Calculated properties

compound; symmetry; case; functional; remark; result
Rb2SeCl6; Fm-3m; on the lattice of Rb2SnCl6; r2SCAN; -; "mean distance to the closest neighbouring atom 2.679 angstrom; Se-site bond length averaged over the 6 nearest neighbours 2.418 angstrom"
TiZrW2N4; Amm2; on the lattice of TiNbW2N4; r2SCAN; -; "mean distance to the closest neighbouring atom 2.119 angstrom; Zr-site bond length averaged over the 6 nearest neighbours 2.241 angstrom"
Sr2SiF8; C2/m; +1% uniaxial strain along [001]; HSE06; -; "computed smallest valence-to-conduction band gap at the same k-point 8.870 eV; energy difference ΔE with respect to the unstrained lattice 0.482 meV atom⁻¹; applied uniaxial stress (σ > 0 for tension) 1.058 GPa"
ZrFeRhGa intermetallic; F-43m; -0.75% biaxial strain in the (001) plane; MS-PBEl; -; computed VBM–CBM gap 0.21 eV
NaCO3; R-3c; -; r2SCAN; doubtful: two programs disagree under PBEsol; unit cell dimension c 17.24 angstrom
YSi2NbO8; I-4m2; -; r2SCAN; -; "density ρ 4.581 g/cm³; mean distance to the closest neighbouring atom 1.716 angstrom; a-axis lattice constant 6.682 angstrom; unit cell dimension c 5.942 angstrom; Y-site bond length averaged over the 8 nearest neighbours 2.286 angstrom"
molybdenum cobalt silicide (MoCo3Si4); R3; -; LDA; -; formation energy per atom -0.54 eV per atom
CuIn3Sb2Te2; P-4m2; -1% uniaxial strain along [100]; HISS; -; volume 32.2 Å³/atom
ScPt2Ag intermetallic; I4/mmm; -; PBEsol; -; volume 16.1 Å³/atom
strontium silver telluride (SrAg2Te2); I4/mmm; -; HSE06; -; computed VBM–CBM gap 1.31 eV
BaSrAsBr; R3m; -; LDA; -; electron band mass 0.54 m₀
1T-SnSe2; P-3m1; -; LDA; without LO-TO splitting; highest-frequency Γ mode without LO–TO splitting 243 1/cm